r2SCAN predicts that TaZn2Al intermetallic [No. 123] has a density of 9.43 g/cm³, an energy above competing phases of 43 meV/atom, a cohesive energy of 3.83 eV/atom and a states at Fermi level of 0.20 per eV per atom. r2SCAN gives 10H-SiC [No. 156] a density of 3.22 g/cm³, an energy above competing phases of -299 meV/atom and a cohesive energy of 6.44 eV/atom. Experiment gives SiC (mixed 4H and 6H, P63mc) a density of 3.21 g/cm³ (ceramic, sintered with 1.5 wt% C added, about 0.6 wt% O in powder). Experiment gives SiC (zincblende, F-43m) a cohesive energy of 6.15 eV per atom. r2SCAN+rVV10 predicts that GeOsS [No. 19] has a density of 10.23 g/cm³, an energy above competing phases of 17 meV/atom and a cohesive energy of 5.56 eV/atom. r2SCAN predicts that MgAs4 [P21/c] has a density of 4.59 g/cm³ and a cohesive energy of 2.94 eV/atom. Experiment gives MgAs4 (P41212) a density of 4.62 g/cm³. r2SCAN predicts that Ti3Nb2N4 (titanium niobium nitride) [No. 164] has a density of 6.56 g/cm³, an energy above competing phases of 51 meV/atom, a cohesive energy of 6.70 eV/atom and a states at Fermi level of 0.39 per eV per atom. r2SCAN gives Ag2ZnO2 (silver zinc oxide) [No. 15] a density of 6.26 g/cm³, an energy above competing phases of 98 meV/atom and a cohesive energy of 3.22 eV/atom. PBEsol predicts that B2 ScPt [Pm-3m] has a density of 11.51 g/cm³, an energy above competing phases of 7 meV/atom and a states at Fermi level of 0.63 per eV per atom. r2SCAN gives WN2 (tungsten nitride) [No. 194] a density of 12.33 g/cm³ and a cohesive energy of 6.21 eV/atom. Experimentally, WN2 (hexagonal) has a density of 7700 kg/m³.